Cu3AgCl4 [#121] by PBEsol -> volume 20 Å³/atom